| crystal | case | theory | remark | avg. ICOHP (O–Mg back bonds, intact), before modification, surface O binding 1 added H [eV] | ⟨ICOHP⟩ of intact O–Mg backbonds, after modification, surface O with 1 added H [eV] |
|---|---|---|---|---|---|
| initially bare MgO(100) surface at HCl coverage of 0.7 nm⁻² | 1.41 nm² supercell | r2SCAN+rVV10 | from a provisional projection | -1.44 | -0.95 |